Cd2Zn6S7Se (P3m1), +1.6% biaxial strain in the (0001) plane; HSE06@PBE; calculated VBM–CBM gap 2.43 eV
NiZnInBi (P3m1), +1.5% biaxial strain in the (0001) plane, other dimensions held; SCAN; electronic density of states near the Fermi level (within about 0.2 eV) 0.385 states/eV per atom; average Fermi velocity 8.002 10⁵ m/s
β-pyrochlore CsOs2O6; DFT-PBE; electronic density of states near the Fermi level (within about 0.4 eV) 0.626 states/eV per atom
HfSiO4 (C2/m); PET-OMat-S (machine-learned potential); minimum optical phonon frequency ω_min at the Γ point (imaginary modes negative) -72.99 1/cm
CeMg (Pm-3m), +2.4% uniaxial strain along [001]; MS2; average Fermi velocity 0.874 10⁵ m/s; total energy per atom referenced to zero strain 0.886 meV/atom; uniaxial tensile stress (negative in compression) 0.567 GPa
Fe2OSe (R-3m); PW91 (remark: not the ground state); magnetization M 1.56 Bohr magnetons per atom
gold dioxide (Fd-3m); rVV10 (remark: without LO-TO splitting); highest-frequency Γ mode without LO–TO splitting 447 1/cm
ordered Si0.375Ge0.625 (Pmm2), -1.5% biaxial strain in the (100) plane; DFT-PBEsol; minimum optical phonon frequency ω_min at the Γ point (imaginary modes negative) 75.20 1/cm